{"compound": "α-gallium nitride", "system": "Ga-vacancy-assisted migration of Ga-site Ge, path: the lowest for long-range travel within one plane, charge -2", "method": "HSE", "remark": "not checked against measurements", "migration energy ΔE_m [eV]": 2.77}
{"compound": "gaseous TaF4(OSiMe3)", "system": "name: tetrafluoro(trimethylsiloxo)tantalum", "method": "binary-encounter-Bethe (BEB) theory on Hartree-Fock orbitals with an ωB97M-V threshold", "remark": "not checked against measurements; Hartree-Fock's electronic state may differ from DFT's", "total electron-impact ionization cross section Q_ion(12 eV) [Å²]": 0.186, "total electron-impact ionization cross section Q_ion(15 eV) [Å²]": 0.819, "total electron-impact ionization cross section Q_ion(20 eV) [Å²]": 3.80, "total electron-impact ionization cross section Q_ion(30 eV) [Å²]": 10.0, "total electron-impact ionization cross section Q_ion(50 eV) [Å²]": 16.0, "total electron-impact ionization cross section Q_ion(70 eV) [Å²]": 18.1}
{"compound": "free-standing (-111) slab of monoclinic (P21/c) HfO2 with 6 cation layers", "system": "bare, doped with 1 Y for Hf and 1 interstitial H per 44 Å² cell, dopants in the second cation layer", "method": "LDA on r2SCAN+rVV10 geometries", "remark": "not checked against measurements", "solution energy (taking up bixbyite Y2O3 and H2O and giving off monoclinic HfO2) [eV per Y]": -0.154, "vacuum-level step change ΔΔE_vac (doped minus undoped, dopant side minus opposite side) [eV]": 0.06}
{"compound": "α-cristobalite SiO2(101) surface with 2.4 OSi(CH3)3 and 2.4 OH groups per nm²", "system": "O atom (in CH2O2; bonded to C, and to Si of the surface; accepting an H bond from O) of reacted HCOOH (turned into C2H5O2 (with CH3 from the slab, on Si)), coverage 0.61 per nm²", "method": "HSE06 ΔSCF on r2SCAN+rVV10 geometries", "remark": "its lab check passed, but had no case like this; one of several forms of this termination; other products may be lower", "O 1s XPS binding energy referred to the vacuum level of the surface before adsorption and calibrated to a single measured peak [eV]": 536.98, "O 1s binding energy shift relative to the substrate peak [eV]": -0.25}
{"compound": "amorphous oxide with a metal composition of In:Ga:Zn = 1:2:1", "system": "O atom (bonded to 2 In and 2 Ga; 2.99 Å from the defect) at interstitial H (charge +1; as a hydroxyl; nearest metals In at 2.5 Å, Ga at 2.5 Å, In at 2.6 Å, Ga at 3.0 Å and Ga at 3.0 Å)", "method": "LAK on r2SCAN geometries", "remark": "such values missed their lab check; a learned potential made the glass; includes a lasting rearrangement of the glass", "oxygen-17 quadrupolar coupling C_Q [MHz]": -2.18}
{"compound": "silicon carbide", "space_group": "P63mc", "system": "C vacancy at the Si-core 30° basal Shockley partial, 4H polytype, Burgers vector 1/3⟨1-100⟩, line along ⟨11-20⟩, glide plane (0001), core structure: glide set, with its core atoms paired along the line, one defect per 12.3 Å of line", "method": "r²SCAN", "remark": "this method missed its lab check in Si", "defect–dislocation binding energy at midgap E_F, q = 0 at the core and q = +2 in the bulk, positive for attraction [eV]": 2.27, "dislocation binding energy of the defect with charge +2, positive if attractive [eV]": 1.11, "dislocation binding energy of the defect with charge +1, positive if attractive [eV]": 1.72, "dislocation binding energy of the defect with charge 0, positive if attractive [eV]": 2.33, "dislocation binding energy of the defect with charge -1, positive if attractive [eV]": 2.31}
{"compound": "adsorbate-free Mo(110)", "system": "Ta atom (in C8H24N4Ta; bonded to 4 N, and to Mo of the surface) of the adsorbed product of the step Ta(NMe2)5 → Ta(NMe2)4* + NMe2*, coverage 0.89 per nm²", "method": "RPBE ΔSCF on r2SCAN+rVV10 geometries", "remark": "not checked against measurements; the product may have lower forms; less sure for a transition metal in a compound", "core-level Ta 4f7/2 binding-energy shift (relative to Ta bonded to 5 N in gaseous Ta(NMe2)5, after adding the adsorbate-free surface's work function) [eV]": -0.84}
{"compound": "interface between SiO2 and Si(001) in model 3", "system": "Si dangling bond (backed by three Si, a model of the Pb1 centre) with added H near the interface, 1.1 Å into the Si from interface 1", "method": "r²SCAN", "remark": "one site in one model; a lower structure may be missing; the same calculation in HSE06 missed its lab check", "H binding energy at fixed charge state q = 0 (free-atom reference, positive = bound) [eV]": 3.32, "binding energy referenced to a single H atom in vacuum (p-type limit with E_F at the Si VBM, positive for exothermic binding) [eV]": 3.32, "E_b vs. free H atom (E_F at Si midgap, positive if bound) [eV]": 3.32, "dissociation energy to release a free H atom with the Fermi level at the CBM of Si (positive if bound) [eV]": 3.32}
{"compound": "cubic Sc2O3", "space_group": "Ia-3", "system": "Ti on Sc's site, on the 8a site with 6 O neighbours at a mean 2.12 Å", "method": "HSE", "remark": "less sure for a partly filled d or f shell; the host's gap may be too narrow; this method missed its lab check", "ε(+/0) − E_v [eV]": 3.71, "E_c − ε(+/0) [eV]": 2.00, "ε(0/-) − E_v [eV]": 5.38, "E_c − ε(0/-) [eV]": 0.33}
{"compound": "IGZO", "space_group": "P2/m", "system": "Y incorporated on the Ga sublattice, Ga and Zn ordered in rows, charge 0, atom: O with 1 Ga at 1.86 Å, 2 Zn at 1.95 to 2.29 Å and 1 Y at 2.14 Å, 2.1 Å from the defect", "method": "HSE06 ΔSCF on r2SCAN geometries", "remark": "such values missed their lab check", "O 1s XPS chemical shift vs. the equivalent site in the defect-free crystal [eV]": -0.31, "O 1s core-level shift with respect to the site-averaged pristine bulk value [eV]": -0.04}
{"compound": "cyclo[C(CH)CHCHCHCH] adsorbed on Rh(211)", "method": "rev-vdW-DF2", "shortest C–Rh bond length between adsorbate and surface [angstrom]": 2.01, "r(C–H) within the adsorbate [angstrom]": 1.14, "longest C–C bond in the adsorbed species [angstrom]": 1.48}
{"compound": "2×1 reconstruction of the Si0.5Ge0.5 (100) surface terminated with one chlorine per dimerized atom", "system": "PCl3 adsorbed, 1.22 nm² cell", "method": "transition-state theory on HSE06-D3(BJ)//r2SCAN+rVV10", "remark": "not checked against measurements; one random arrangement of the alloy", "log10 k_des (k_des in s⁻¹) for desorption of the intact molecule at 150 °C": 12.6}
{"compound": "copper dialuminide", "space_group": "I4/mcm", "system": "interstitial F diffusion, in the fastest direction, along [001], under 1 bar of F2, as if the solution stayed dilute and no compound formed", "method": "r2SCAN+rVV10 + harmonic transition-state theory on rescaled r2SCAN geometries and vibrations", "remark": "not checked against measurements; beyond the dilute limit, so only a formal value", "log10 permeability in atoms/(m·s) at 100 °C": 57.7, "log10 permeability in atoms/(m·s) at 400 °C": 40.0, "log10 permeability in atoms/(m·s) at 800 °C": 32.0}
{"compound": "amorphous SiOₓ with x = 1.5 (modelled as Si44O66)", "system": "reaction Si-Si + NH3 → Si-NH2 + H-Si of one molecule with one Si-Si bond, at one 2.42 Å bond picked for a low transition state, with the attacked Si bonded to 2 O and 2 Si, and the leaving Si to 2 O and 2 Si at angles of 102°, 111° and 117° to the bond", "method": "transition-state theory on r2SCAN+rVV10", "remark": "not checked against measurements; the glass is a bond-switching model; no tunnelling or back reaction", "common logarithm of the preexponential factor A in s⁻¹ (T = 900 °C, zero-point contribution included)": 13.2}
{"compound": "gas-phase abstraction from PtCl2(CO)2 by atomic hydrogen to form PtCl(CO)2 and HCl", "method": "PW6B95-D3(BJ)//ωB97X-D3(BJ)", "remark": "the same calculation in ωB97M-V missed its lab check on transition metals' reaction enthalpies; strong spin-orbit coupling is left out", "enthalpy change of the reaction at 298 K [kJ/mol]": -109.7}
{"compound": "SiH3 adsorbed on Ru/Si-terminated CsCl-type RuSi(110)", "method": "optB88-vdW//rev-vdW-DF2", "remark": "the same calculation in rev-vdW-DF2 missed its lab check", "formation energy relative to SiH4(g) and H2(g) [eV]": -1.20}
{"compound": "amorphous Ga2O3", "system": "O atom (neighbours Ga at 1.86 Å (which has 4 O), Ga at 1.93 Å (5 O), Ga at 2.02 Å (5 O); 2.68 Å from the defect) at an O vacancy holding one H (charge 0; as H on metal; the missing O was bonded to 3 Ga; nearest metals Ga at 1.4 Å, Ga at 1.8 Å, Ga at 2.6 Å, Ga at 3.4 Å and Ga at 3.5 Å)", "method": "LAK on r2SCAN geometries", "remark": "a learned potential made the glass; this form is never the stable one in HSE06", "l = 0 component of the spin population in the atom's PAW augmentation sphere [electrons]": 0.011, "p-orbital spin population in the atom's PAW sphere [electrons]": 0.122}
{"compound": "IrF6* + Si* → IrF5* + SiF* on Ir(211)", "method": "harmonic transition-state theory on r2SCAN+rVV10//rev-vdW-DF2", "remark": "the same calculation in rev-vdW-DF2 missed its lab check on barriers", "log10 k_fwd (s⁻¹ per site, unit coverages) at 200 °C": 9.9, "log10 k_fwd (s⁻¹ per site, unit coverages) at 300 °C": 10.4, "log10 k_fwd (s⁻¹ per site, unit coverages) at 400 °C": 10.8, "log10(k_rev/s⁻¹) at 300 °C, per site at unit coverages": -16.9}
{"compound": "the third intermediate in the aqueous cleavage of the Si-N bond of SiF3-NHSiH3 (a cluster model of silicon nitride) by HF with acetic acid", "system": "3 further explicit waters, etchant at 1 mol/L, its parts already together, associative path; at this point: adduct", "method": "B3LYP-D4/C-PCM", "length of the Si–N bond to the leaving group [angstrom]": 1.961, "d(Si–O) of the new bond [angstrom]": 1.856, "∠(new ligand–central atom–leaving group) [°]": 89}
{"compound": "amorphous oxide with a metal composition of In:Ga:Zn = 5:1:3", "system": "interstitial H (charge 0; as H on metal; nearest metals Zn at 1.7 Å, In at 2.7 Å, In at 2.9 Å, Zn at 2.9 Å and In at 3.5 Å)", "method": "HSE06 on r2SCAN geometries", "remark": "not checked against measurements; a learned potential made the glass; the structure isn't a minimum in HSE06; this form is never the stable one in HSE06", "standard deviation of the full EPR spectrum due to In, Ga and H hyperfine splittings [mT]": 21.9, "square root of the second central moment of the full EPR spectrum due to In, Ga and H hyperfine interactions without the nucleus contributing most [mT]": 10.3, "spin delocalization (participation ratio, fraction of the ~170-atom cell)": 0.028}
{"compound": "ZnO (wurtzite), La content 4.17% of cation sites, compensating cation vacancies 2.08% of cation sites", "system": "stress-free, one quasi-random Zn45La2O48 cell", "method": "r2SCAN+rVV10", "remark": "this method missed its lab check", "optical dielectric constant normal to the c-axis": 4.30, "ε_∞ parallel to c": 4.39}
{"compound": "Hf0.5Zr0.5O2 in the tetragonal P42/nmc structure with Al replacing 6.25% of the cations, charge-balanced by vacancies on 1.56% of the O sites", "system": "clamped to the polar phase's (001) plane at 0% biaxial strain, in its own lowest orientation, one quasi-random Hf15Zr15Al2O63 cell", "method": "r2SCAN+rVV10", "remark": "not checked against measurements; the tetragonal cell is distorted, and is tetragonal only on average", "pseudocubic short-axis length [angstrom]": 5.019, "middle pseudocubic lattice parameter [angstrom]": 5.062, "longest pseudocubic lattice parameter [angstrom]": 5.240}
{"compound": "intermediate of the gas-phase oxidative addition NbCp(CO)3 + H2 → NbH2Cp(CO)3", "system": "singlet, with both the old and the new bonds", "method": "ωB97X-D3(BJ)", "entropy change from the isolated reactants at 298 K and 1 bar [J/(mol K)]": -117.4, "total Hirshfeld charge of the reactant 1 fragment [e]": -0.04}
{"compound": "a shorted capacitor of wurtzite AlN (0001) between Ti(0001) electrodes", "system": "8 cation planes thick, hcp Ti strained to fit the film, single domain", "method": "LDA on r2SCAN+rVV10 geometries", "remark": "the same calculation in HSE06 missed its lab check; the electrode is strained by up to 5.9%; an interface reacted", "E_C − E_F at the interface that the polarisation points away from [eV]": 1.79, "electron barrier height for polarization directed toward the interface [eV]": 2.75, "Schottky barrier for holes Φ_Bp (P away from the contact) [eV]": 2.57, "hole Schottky barrier height with polarization pointing toward the interface [eV]": 1.60}
{"compound": "clean ruthenium (0001) surface", "system": "reaction Ta(NMe2)5 → C10H29N5Ta* + H* (by C-H scission; Ta(NMe2)5 = pentakis(dimethylamido)tantalum) at a full inhibitor layer of butanethiol (bound by BuSH → C4H9S* + ½ H2; 5.7 per nm²), less one molecule per cell,, 1.57 nm² cell", "method": "rev-vdW-DF2//r2SCAN+rVV10", "remark": "not checked against measurements; from a constrained structure, not a true saddle", "ΔE‡ relative to the separated reactants [eV]": 4.14, "reaction barrier from the adsorbed state [eV]": 4.75, "shift of the transition-state energy by the inhibitor, inhibited less uninhibited surface, each at its best site [eV]": 5.60}
{"compound": "Ta(NH2)F5* → Ta(NH2)F4* + F* on the N-terminated ε-TaN(10-11) surface", "method": "harmonic transition-state theory on r2SCAN+rVV10//rev-vdW-DF2", "remark": "the same calculation in rev-vdW-DF2 missed its lab check on barriers; a bond is so stretched that an adsorbate may be little more than its pieces; the path may not begin at the reactant's pose; the saddle is mainly another motion than the bond's breaking", "log10(k_f/s⁻¹) at 200 °C": 10.7, "log10(k_f/s⁻¹) at 300 °C": 11.2, "log10(k_f/s⁻¹) at 400 °C": 11.5}
{"compound": "amorphous gallium zinc oxide with an atomic Ga:Zn ratio of 1:1", "system": "O atom (bonded to 2 Ga and 1 Zn; 3.62 Å from the defect) at an O vacancy holding one H (charge -1; as H on metal; the missing O was bonded to 2 Ga and 2 Zn; nearest metals Zn at 1.9 Å, Ga at 2.1 Å, Ga at 2.1 Å, Zn at 2.2 Å and Zn at 3.2 Å)", "method": "HSE06 on r2SCAN geometries", "remark": "such values missed their lab check; a learned potential made the glass; metals trap two of the electrons, and in HSE06 such forms are almost never as stable as charge +1", "oxygen-17 quadrupolar coupling C_Q [MHz]": -5.18}
{"compound": "amorphous gallium zinc oxide with an atomic Ga:Zn ratio of 1:2", "system": "O atom (bonded to 1 Ga and 3 Zn at 1.86 to 2.21 Å), defect-free, quenched sample 2", "method": "r²SCAN", "remark": "such values missed their lab check; a learned potential made the glass", "oxygen-17 quadrupolar coupling C_Q [MHz]": 1.82, "electric field gradient asymmetry parameter": 0.84}
{"compound": "CN_ad → C_ad + N_ad on Co/Si-terminated CoSi(100)", "method": "harmonic transition-state theory on r2SCAN+rVV10//rev-vdW-DF2", "remark": "the same calculation in rev-vdW-DF2 missed its lab check on barriers; the slab's lower magnetic state isn't used", "log10(k_f/s⁻¹) at 200 °C": -11.9, "log10(k_f/s⁻¹) at 300 °C": -7.6, "log10(k_f/s⁻¹) at 400 °C": -4.6}
{"compound": "cation-codoped polar orthorhombic ZrO2 containing Lu (6.25% of cation sites) and Nb (6.25% of cation sites)", "system": "stress-free, one quasi-random Zr28Lu2Nb2O64 cell", "method": "r2SCAN+rVV10", "average QTAIM atomic charge of Lu [e]": 2.22, "average QTAIM atomic charge of Zr [e]": 2.69, "average QTAIM atomic charge of Nb [e]": 2.88, "average QTAIM atomic charge of O [e]": -1.34}
{"compound": "amorphous Si3N4", "system": "reaction Si-N + HCl → Si-Cl + H-N of one molecule with one Si-N bond, lowest found in a search over such bonds", "method": "PBE0-D3(BJ) on r2SCAN+rVV10 geometries", "remark": "the same calculation in r2SCAN+rVV10 missed its lab check on reaction energies; a learned potential made the glass; the attacked bond doesn't fully break", "overall reaction energy from the free gas molecule and guest-free glass to the product (negative if downhill) [eV]": -0.36}
{"compound": "wurtzite-type AlN with magnesium substituted on 16.7% and silicon on 16.7% of the cation sites", "system": "(0001) film at +3% biaxial strain, one quasi-random Al32Mg8Si8N48 cell", "method": "r²SCAN", "remark": "the same calculation in r2SCAN+rVV10 missed its lab check", "piezoelectric coupling coefficient k_t^2 [%]": 14.8}